orthorhombic RbCu$_{2}$Br$_{3}$ (rubidium copper bromide) (Cmcm), electrons as charge carriers; HSE06 with spin–orbit coupling; S (300 K, doping 1e+18 cm⁻³) -346 uV/K; S (300 K, doping 1e+19 cm⁻³) -163 uV/K; S (300 K, doping 1e+20 cm⁻³) -45 uV/K
tetragonal ordered Mg$_{0.75}$Cd$_{0.125}$Zn$_{0.125}$O (P4/mmm), electrons as charge carriers; HSE06 with spin–orbit coupling; S (300 K, doping 1e+18 cm⁻³) -353 uV/K; S (300 K, doping 1e+19 cm⁻³) -169 uV/K; S (300 K, doping 1e+20 cm⁻³) -47 uV/K
tetragonal CsAuI$_{3}$ perovskite; r²SCAN with spin–orbit coupling (remark: The undoped crystal's own electrons and holes change the coefficient by 10 μV/K or more up to 10¹⁹ per cm³ at 600 K and up to 10¹⁹ at 900 K, and the second set's often at heavier doping and lower temperature too. Those values, of which some even have their sign reversed, hang on the gap, and on giving electrons and holes the same relaxation time. r2SCAN usually makes a gap too narrow. HSE06 gives these bands a gap of 0.73 eV); 300 K conductivity-to-relaxation-time ratio (undoped) 0.00061 ×10¹⁸ per Ω m s; 600 K conductivity-to-relaxation-time ratio (undoped) 0.17 ×10¹⁸ per Ω m s; 900 K conductivity-to-relaxation-time ratio (undoped) 1.3 ×10¹⁸ per Ω m s
monoclinic Cu$_{2}$HgGeSeS$_{3}$ (Cm), electrons as charge carriers; r²SCAN with spin–orbit coupling (remark: The undoped crystal's own electrons and holes change the coefficient by 10 μV/K or more up to 10¹⁸ per cm³ at 600 K and up to 10¹⁹ at 900 K, and the second set's often at heavier doping and lower temperature too. Those values hang on the gap, and on giving electrons and holes the same relaxation time. r2SCAN usually makes a gap too narrow. HSE06 gives these bands a gap of 0.95 eV); S (600 K, doping 1e+18 cm⁻³) -148 uV/K; S (600 K, doping 1e+19 cm⁻³) -126 uV/K; S (600 K, doping 1e+20 cm⁻³) -81 uV/K
MnV2Se2S2 (C2/m); r²SCAN; energy above the hull (EAH) 37 meV atom⁻¹; atomisation energy per atom 4.43 eV per atom; ρ 4.85 g cm⁻³
YZrO3 (C2); r²SCAN; phonon free energy at 50 K 60 meV atom⁻¹; phonon free energy at 100 K 59 meV atom⁻¹; phonon free energy at 200 K 50 meV atom⁻¹; phonon free energy at 298 K 33 meV atom⁻¹; phonon free energy at 600 K -55 meV atom⁻¹; phonon free energy at 1000 K -229 meV atom⁻¹
monoclinic Ni$_{2}$V$_{2}$O$_{7}$ (nickel vanadium oxide) (P2$_{1}$/c), temp. 300 K; r²SCAN+U; phonon thermal conductivity (κ$_{ph}$) 8.4 W/(m·K); k$_{L}$ (no isotope scattering) 8.4 W/(m·K); κ$_{L}$ at 100 nm grain size 4.8 W/(m·K); lattice thermal diffusivity α$_{L}$ 3.2 mm²/s; volumetric heat capacity at constant volume 2.66 MJ/(m³ K); heat-capacity-weighted mean anharmonic linewidth relative to frequency (%) 1.5
monoclinic IrSbP (P2$_{1}$/c), mobile holes (h⁺); r²SCAN with spin–orbit coupling (remark: The undoped crystal's own electrons and holes change the coefficient by 10 μV/K or more up to 10¹⁸ per cm³ at 900 K, and the second set's often at heavier doping and lower temperature too. Those values hang on the gap, and on giving electrons and holes the same relaxation time. r2SCAN usually makes a gap too narrow. HSE06 gives these bands a gap of 1.39 eV); S (900 K, doping 1e+18 cm⁻³) 580 uV/K; S (900 K, doping 1e+19 cm⁻³) 504 uV/K; S (900 K, doping 1e+20 cm⁻³) 312 uV/K; S (900 K, doping 1e+21 cm⁻³) 139 uV/K
tetragonal Al$_{2}$IrO$_{6}$ (aluminum iridium oxide) (P4$_{2}$/mnm); r²SCAN; dω_max/dP 5.0 cm-1/GPa; mode Grüneisen parameter γ(ω$_{max}$) 1.49; lowest mode Grüneisen constant from 50 cm-1 upwards -3.5; B 244 GPa
Ta$_{2}$GaC MAX phase; r²SCAN; α$_{a}$ (300 K) 7.0 ×10⁻⁶ K⁻¹; linear thermal expansion coefficient α$_{b}$ at room temperature 7.0 ×10⁻⁶ K⁻¹; c-axis CTE at room temperature 6.3 ×10⁻⁶ K⁻¹
cubic CuFeF$_{6}$ (copper iron fluoride) (Fm$\bar{3}$m); r²SCAN+U (remark: has imaginary modes); minimum phonon frequency (negative if imaginary) -66 1/cm; phonon cut-off frequency ν$_{max}$ 637 1/cm; frequency of the uppermost LO branch as q → 0 615 1/cm
cubic MgHfF$_{6}$ (magnesium hafnium fluoride) (Fm$\bar{3}$m); r²SCAN (remark: has imaginary modes); high-frequency dielectric constant ε$_{∞}$ 1.93; ionic dielectric constant 3.23; refractive index (RI) 1.39; birefringence 0.000; sub-bandgap reflectance 0.027; electronic polarizability 7.10 Å³ per formula unit